Computed values

Ti3Cu4 [#139] (-1% uniaxial strain along [001]) was studied in HISS, where its computed band gap equals 0.0 eV.
HfZr2Rh [#123] was studied in PBEsol, where its volume equals 19 Å³ per atom.
Within PBEsol, MgCd2WO6 [R3] is found to have a density of 7.591 g/cm³, a mean distance to the nearest neighbour of 1.991 Å, a lattice constant a of 5.412 Å and a lattice constant c of 13.69 Å.
MgCaO2 [#166] (-1.6% biaxial strain in the (0001) plane) was studied in r²SCAN, where its energy relative to the unstrained cell equals 5.690 meV/atom and its mean in-plane stress, positive in tension equals -5.088 GPa.
C3GeSi10 [#160] was studied in mTASK, where its computed band gap equals 0.0 eV.
Within HSE06, Pb3CdSe2Te2 [#160] is found to have a computed band gap of 1.3 eV.
Ca2GeSi [#38] was studied in r²SCAN-L, where its density of states within about 0.2 eV of the Fermi level equals 0.415 states/eV per atom and its mean Fermi velocity equals 3.521 10⁵ m/s.
Within HSE06+D3(BJ), ZrSnPtS6 [#156] is found to have an elastic constant C33 of 44.86 GPa, an elastic constant C44 of 18.91 GPa and a Poisson's ratio (Hill average) of 0.223.
Within PBEsol, MgZn3Se4 [#6] (remark: without LO-TO splitting) is found to have a highest zone-center phonon frequency of 300 cm⁻¹.
Within HISS, W5Ru3 [#115] is found to have a computed band gap of 0.0 eV.
CuLa2N2 [#139] was studied in PET-MAD-S 1.6 (machine-learned potential), where its formation energy equals -1.2 eV per atom.
Within PET-OMAD-S (machine-learned potential), Ag4Al [#71] (at 15 GPa) is found to have a volume of 15 Å³ per atom.